Calculated properties

* amorphous InGaZnO4 (cooled at 270 K/ps), O atom (bonded to 3 In and 1 Zn at 1.97 to 2.32 Å), defect-free, quenched sample 4: r2SCAN with semicore states (remark: such values missed their lab check; a learned potential made the glass) NQCC C_Q for ¹⁷O 2.23 MHz